Compound  Space group  System  Functional  Volume [Å³/atom]
Zn8SeTe7  Fmm2  -  PBEsol  27.2
TaW7  I4/mmm, #139  -  PET-MAD-S 1.6 (machine-learned potential)  16.2
Ba3Nb2TiO9  P-3m1, #164  under 5 GPa pressure  r2SCAN  13.1
Au2CuSn  P4/mmm, #123  -  LDA  16.6
Cd4SnSe5  I4/mmm, #139  uniaxial strain ε = -0.75% along [110]  PET-OMat-S (machine-learned potential)  24.4
Ni2MnGa  Fm-3m  -  PBEsol  11.7
PdAg2Sn4  C2/m  -  PBEsol  21.8
Pt2Cu3  I4/mmm, #139  -  r2SCAN  13.0